Simulation summary

Calculations on the reaction [C2H3O2]* + Ru(acac)3 → acac* + [C2H3O2]Ru(acac)2 (Ru(acac)3 = tris(acetylacetonato)ruthenium) at a full inhibitor layer of acetic acid (bound by AcOH + OH* → C2H3O2* + H2O; 3.4 per nm²) on amorphous SiO2 film surface with an areal OH density of 4.1/nm² (in-plane cell area 1.45 nm², pressure of the gas 10 Pa) with transition-state theory on rev-vdW-DF2//r2SCAN+rVV10 (remark: not checked against measurements; crowded by its periodic images; from a constrained structure, not a true saddle; one patch of a glass that a learned potential made; the slab has a lower form; with estimated vibrations) yield a log10 of the forward rate constant from the adsorbed state (s⁻¹) at 250 °C of -13.5.

With transition-state theory on optB88-vdW//r2SCAN+rVV10, we obtain for the reaction Ru(tmm)(CO)3 → Ru(tmm)(CO)2* + CO (Ru(tmm)(CO)3 = tricarbonyl(trimethylenemethane)ruthenium) at a full inhibitor layer of butylamine (bound by BuNH2 → C4H11N*; 1.7 per nm²) on amorphous Si3N4 with 4.3 NH2 and 4.3 NH per nm² (1.16 nm² cell, gas at 10 Pa) (remark: not checked against measurements; an unconfirmed saddle; its edge-sharing tetrahedra may be unusually reactive; one patch of a glass that a learned potential made; the reference layer relaxed to a lower form; the slab has a lower form; with estimated vibrations) a log10 of the forward rate constant from the adsorbed state (s⁻¹) at 250 °C of -3.9.

With transition-state theory on rev-vdW-DF2//r2SCAN+rVV10, we obtain for the reaction [C2H6N]* + HfCl4 → Cl* + [C2H6N]HfCl3 at a full inhibitor layer of tris(dimethylamino)(methyl)silane (bound by SiMe(NMe2)3 → SiC5H15N2* + C2H6N*; 1.3 per nm²) on clean (110) surface of tungsten (in-plane cell area 1.48 nm², pressure of the gas 10 Pa) (remark: not checked against measurements; an unconfirmed saddle; with estimated vibrations) a log10 of the forward rate constant from the adsorbed state (s⁻¹) at 250 °C of -4.4.

With transition-state theory on rev-vdW-DF2//r2SCAN+rVV10, we obtain for the reaction O-H* + MoO2Br2 → O-MoO2Br* + HBr at a full inhibitor layer of aniline (bound by aniline + OH* → C6H6N* + H2O; 4.5 per nm²), less one molecule per cell, on amorphous Al2O3 with 7.2 OH per nm² (1.11 nm² cell, gas at 10 Pa) (remark: not checked against measurements; from a constrained structure, not a true saddle; one patch of a glass that a learned potential made; the products lie above the transition state; the slab has a lower form; with estimated vibrations) a log10 of the forward rate constant from the adsorbed state (s⁻¹) at 400 °C of 4.7.

Calculations on the reaction Hf(MeCp)2Me2 → Hf(MeCp)2Me* + Me* (Hf(MeCp)2Me2 = dimethylbis(methylcyclopentadienyl)hafnium) on amorphous HfO2 film surface with an areal OH density of 6.7/nm² (in-plane cell area 1.19 nm², pressure of the gas 10 Pa) with transition-state theory on ωB97M-V//r2SCAN+rVV10 (remark: r2SCAN+rVV10 missed its lab check on sticking probabilities; a lower path may exist; crowded by its periodic images; one patch of a glass that a learned potential made; other bonds change too; with estimated vibrations) yield a log10 of the forward rate constant from the adsorbed state (s⁻¹) at 250 °C of -3.3.

Calculations on the reaction [C2H3O2]* + HfCp(OMe)3 → OMe* + [C2H3O2]Hf(C5H5)(OMe)2* (HfCp(OMe)3 = (cyclopentadienyl)trimethoxohafnium) at a full inhibitor layer of acetic acid (bound by AcOH → C2H3O2* + ½ H2; 7.6 per nm²), less one molecule per cell, on clean (0001) surface of ruthenium (in-plane cell area 1.57 nm², pressure of the gas 10 Pa) with transition-state theory on rev-vdW-DF2//r2SCAN+rVV10 (remark: not checked against measurements; from a constrained structure, not a true saddle; with estimated vibrations) yield a log10 of the forward rate constant from the adsorbed state (s⁻¹) at 250 °C of -0.9.

Calculations on the reaction IMe → C5H8N2* (in which its C bonds to the surface's N; IMe = 1,3-dimethylimidazol-2-ylidene) on clean (100) surface of TiN (in-plane cell area 1.16 nm², pressure of the gas 10 Pa) with transition-state theory on rev-vdW-DF2//r2SCAN+rVV10 (remark: this method missed its lab check on sticking probabilities) yield a log10 of the forward rate constant from the adsorbed state (s⁻¹) at 250 °C of 4.5.

Calculations on the reaction Si2Cl6 → Si(SiCl3)Cl2* + Cl* at a full inhibitor layer of butanethiol (bound by BuSH → C4H9S* + ½ H2; 6.1 per nm²), less one molecule per cell, on clean (111) surface of copper (in-plane cell area 1.48 nm², pressure of the gas 10 Pa) with transition-state theory on rev-vdW-DF2//r2SCAN+rVV10 (remark: not checked against measurements; with estimated vibrations) yield a log10 of the forward rate constant from the adsorbed state (s⁻¹) at 400 °C of 1.0.

Calculations on the reaction Mo(NMe2)4 → Mo(NMe2)3* + NMe2* (with further changes of bonds; Mo(NMe2)4 = tetrakis(dimethylamido)molybdenum) on Cu2O(100) with 5.6 bridging OH per nm² (a model of copper's native oxide) (1.43 nm² cell, gas at 10 Pa) with transition-state theory on optB88-vdW//r2SCAN+rVV10 (remark: r2SCAN+rVV10 missed its lab check on sticking probabilities; a lower path may exist; its electronic state is in doubt; with estimated vibrations) yield a log10 of the forward rate constant from the adsorbed state (s⁻¹) at 250 °C of 2.9.